Ge4S2SeTe (Pm), +2% biaxial strain in the (001) plane; GW (G₀W₀@PBEsol); calculated smallest direct gap: 1.078 eV
ScAl3C3 (P63/mmc), +0.75% biaxial strain in the (0001) plane; HSEsol; calculated smallest direct gap: 2.266 eV